orthorhombic V2NbSb (space group Ama2) was studied in PBEsol, where its lowest optical phonon frequency at Γ (imaginary shown as negative) equals 110.5 cm⁻¹.

Within PET-MAD-S 1.6 (machine-learned potential), hexagonal TaU2 (space group P6/mmm) is found to have a VRH shear modulus G of 28.97 GPa, a VRH Young's modulus of 80.01 GPa, an elastic constant C11 of 190.7 GPa, an elastic constant C12 of 137.8 GPa, an elastic constant C13 of 77.95 GPa and an elastic constant C33 of 114.1 GPa.